Calculated properties

Within r²SCAN+rVV10, a free-standing (100) film of 6 cation layers cut from polar orthorhombic (Pca21) ZrO2 (polar axis c, 1×2 cell, bare, doped with 1 Ta for Zr and 1 N for O per 51 Å² cell, dopants in the outermost cation layer) (remark: not checked against measurements) is found to have an average effective coordination number (ECN) of tantalum atoms of 5.0, a mean tantalum bond length ⟨d⟩ of 1.976 Å, a mean Ta Bader charge of 2.80 e, an average number of cations bonded to N of 4, a mean nitrogen bond length ⟨d⟩ of 2.180 Å and a mean N Bader charge of -1.64 e.